First-principles data

compound & symmetry & functional & result \\
\hline
hexagonal Cu2Th3S7 & P63 & the study of doping limits (r²SCAN, against HSE06's band edges) & p-type doping limit above the VBM -0.16 eV; n-type Fermi-level limit below EC 0.42 eV \\
rhombohedral WSeS & R3m & the study of doping limits (r²SCAN+rVV10, against HSE06's band edges) & p-type doping limit above the VBM -1.52 eV; n-type Fermi-level limit below EC -0.94 eV \\
rhombohedral Y7IrO12 & R-3 & the study of doping limits (r²SCAN, against HSE06's band edges) & p-type doping limit above the VBM -0.49 eV; n-type Fermi-level limit below EC 2.76 eV \\
orthorhombic BaYCuTe3 & Cmcm & the study of doping limits (r²SCAN+rVV10, against HSE06's band edges) & p-type doping limit above the VBM -0.34 eV; n-type Fermi-level limit below EC 0.32 eV \\
MgZn3TeS3 & P3m1 & the study of doping limits (r²SCAN+rVV10, against HSE06's band edges) & p-type doping limit above the VBM -1.12 eV; n-type Fermi-level limit below EC 0.12 eV \\
NaNbTe2 & R3m & the study of doping limits (r²SCAN+rVV10, against HSE06's band edges) & p-type doping limit above the VBM -1.86 eV; n-type Fermi-level limit below EC 0.92 eV \\
hexagonal Y3CuSnS7 & P63 & the study of doping limits (r²SCAN, against HSE06's band edges) & p-type doping limit above the VBM 0.44 eV; n-type Fermi-level limit below EC 0.81 eV; lower of the n-type and p-type doping limits 0.44 eV \\
orthorhombic InAlP2 & Pna21 & the study of doping limits (r²SCAN, against HSE06's band edges) & p-type doping limit above the VBM -0.35 eV; n-type Fermi-level limit below EC -0.14 eV; larger of the doping-limit offsets EC − E_lim(n) and E_lim(p) − EV -0.14 eV \\